DFT results

At the GGA-PBEsol level, Au4SrAs2 in R-3m shows an elastic modulus C33 of 89.40 GPa, an elastic modulus C44 of 12.71 GPa, a Poisson's ratio (Hill) of 0.411, a polycrystalline longitudinal sound velocity of 2.879 km/s, a transverse acoustic velocity vT in polycrystalline form of 1.121 km/s and a θD from elastic constants of 138.8 K.
At the LDA level, tetragonal CaMo2O4 (calcium molybdenum oxide) in I4_1/amd (+3.6% [100] uniaxial strain) shows a maximum spin magnetic moment on a single atom of 1.426 Bohr magnetons.
At the r²SCAN level, orthorhombic Ca2PdPtGa4Sn2 in Amm2 shows a heat of formation of -0.63 eV atom⁻¹.
According to r²SCAN, tetragonal Ta5W3 intermetallic in P4/mmm has an a-axis length of 3.243 Å, a c lattice constant of 13.02 Å, a calculated density of 17.67 g/cm^3 and an average nearest-neighbor distance of 2.780 Å.
According to vdW-DF-C09, rhombohedral NaInSeTe in R3m has an average volume per atom of 34.8 Å^3/atom.
At the r²SCAN level, CuTlO2 in R-3m shows a lowest Γ-point phonon frequency excluding acoustic modes (imaginary reported as negative) of 109.0 cm⁻¹.
In the lab, unstrained Mg2SiO4 (forsterite) shows a refractive index of 1.67 (at 589 nm, single value for birefringent crystal). According to HSE06+BSE, cubic Mg2SiO4 (dimagnesium silicate) in Fd-3m (-3% [111] uniaxial strain) has a refractive index n at 589 nm with electron-hole interaction of 1.740.
At the GGA-PBEsol level, SrAg2O2 in I41/amd shows an elastic modulus C13 of 73.92 GPa, an elastic modulus C33 of 223.6 GPa and a Poisson's ratio (Hill) of 0.416.
At the RS-DDH level, monoclinic In3SiCN3 in Pm shows a calculated direct gap Eg,dir of 1.671 eV.
According to LAK, Co2SiGe3 in Pn-3m has an electronic density of states near the Fermi level (within about 0.4 eV) of 0.395 states/eV per atom.
According to GW (G₀W₀@r²SCAN), orthorhombic InAlPSb in Pmm2 (lattice fixed to that of InGaPSb) has a calculated bandgap energy of 1.02 eV.
According to HSE, monoclinic In2GaAlP3Sb in Cm (remark: without LO-TO splitting) has a top zone-centre optical mode of 387 cm⁻¹.
At the TPSSh level, hexagonal RbScO2 (rubidium scandium oxide) in P6_3/mmc (under 1.5 GPa pressure) shows a calculated direct gap Eg,dir of 5.016 eV.
At the GGA-PBEsol level, orthorhombic KSnH (potassium tin hydride) in Ama2 (biaxial ε∥ = -1%, (001) plane) shows a strain energy Es of 0.733 meV atom⁻¹ and a mean in-plane normal stress in the tension-positive convention of -0.388 GPa.
At the PET-OMAD-S (machine-learned potential) level, cubic Cs2KAlCl6 (cesium potassium aluminum chloride) in Fm-3m shows an average volume per atom of 29.3 Å^3/atom.
According to PET-OMat-S (machine-learned potential), monoclinic CoNi5 intermetallic in P2/m has an average volume per atom of 10.8 Å^3/atom.
According to HSE, monoclinic MgTiF6 (magnesium fluorotitanate) in C2/m (remark: doubtful) has a hole effective mass (harmonic mean over directions) of 3.056 m₀.
At the GGA-PBEsol level, monoclinic BaGeAs2O8 in C2/m shows an average volume per atom of 13.9 Å^3/atom.
According to HSE, tetragonal Pd2InAl intermetallic in P4/mmm has an average volume per atom of 15.8 Å^3/atom.
According to HSE, CuHg2GaTe2S2 in C2 has a calculated bandgap energy of 0.84 eV.
At the HISS level, monoclinic Al2In2PAsSb2 in Cm (under uniaxial strain of -1.5% in the [100] direction, other dimensions fixed) shows a calculated direct gap Eg,dir of 0.862 eV, a strain energy Es of 2.509 meV atom⁻¹ and a uniaxial stress (tension positive) of -1.964 GPa.
At the LDA level, tetragonal Na2PbGeTe4 in I-42m shows a heat of formation of -0.45 eV atom⁻¹.
According to HSE, orthorhombic Cu2CdGeS2Se2 in Fmm2 has a distance from S to its farthest first-shell neighbor of 2.579 Å.
At the r²SCAN+rVV10 level, trigonal ZrPt3S8 (zirconium platinum sulfide) in P-3m1 shows a lowest Γ-point phonon frequency excluding acoustic modes (imaginary reported as negative) of 23.53 cm⁻¹.
At the PET-OMAD-S (machine-learned potential) level, tetragonal TaCu2Al intermetallic in P4/mmm shows an elastic modulus C44 of 111.8 GPa, a Poisson's ratio (Hill) of 0.317, a polycrystalline longitudinal sound velocity of 4.771 km/s, a transverse acoustic velocity vT in polycrystalline form of 2.468 km/s and a θD from elastic constants of 344.7 K.
At the PBEsol+D3(BJ) level, chalcopyrite AuInTe2 shows an average volume per atom of 31.5 Å^3/atom.
According to PET-OMat-S (machine-learned potential), rhombohedral Al2GaB6 (aluminum gallium boride) in R-3m has a lowest Γ-point phonon frequency excluding acoustic modes (imaginary reported as negative) of 157.5 cm⁻¹.
At the r²SCAN level, hexagonal Nb4B2SnSe in P-6m2 (lattice fixed to that of Nb4B2SnS) shows an electronic density of states near the Fermi level (within about 0.2 eV) of 0.346 states/eV per atom.
According to r²SCAN, La6CoO12 in R-3 has a maximum spin magnetic moment on a single atom of 1.967 Bohr magnetons.
At the GAM level, orthorhombic Sc2Se2Te in Immm (remark: doubtful) shows an electron band mass of 0.93 m₀.
At the DD-RSH-CAM level, tetragonal MgAg2SiS4 in I-4 shows a calculated bandgap energy of 3.56 eV.
At the GGA-PBEsol level, hexagonal LaGaGe (lanthanum gallium germanide) in P6/mmm shows an elastic modulus C33 of 106.8 GPa, an elastic modulus C44 of 58.24 GPa, an isotropically averaged Drude plasma energy of 3.176 eV, a ħω_p,ab of 3.385 eV, a c-axis unscreened plasma energy of 2.710 eV and a direction-averaged ρλ of 27.63 10⁻¹⁶ Ω m².